First-principles data

CrFeCo<sub>2</sub> (space group I-4m2) by MACE-MPA-0 (machine-learned potential) (remark: without LO-TO splitting) -> highest zone-center phonon 223 cm⁻¹
Ti<sub>4</sub>FeNi (space group Cmmm) by EAM (force field) (remark: without LO-TO splitting) -> highest zone-center phonon 304 cm⁻¹
Mg<sub>4</sub>ScSe<sub>5</sub> (space group I4/mmm) by PBEsol (remark: without LO-TO splitting) -> highest zone-center phonon 236 cm⁻¹
AuInBi (space group P63mc) by PBEsol (remark: without LO-TO splitting) -> highest zone-center phonon 125 cm⁻¹